Simulation summary

The reaction Si(SiH3)4(g) → Si(SiH3)3* + SiH3* (dissociative adsorption) at the two atoms of one dimer (bare Si and bare Si) on otherwise hydrogen-covered, 2×1-reconstructed (001) surface of silicon (periodic cell with a 2.36 nm² cross section) was studied in r²SCAN+rVV10, where its length of the new Si-Si bond in the product (shorter of two) equals 2.33 Å and its length of the new Si-Si bond in the product (longer of two) equals 2.37 Å.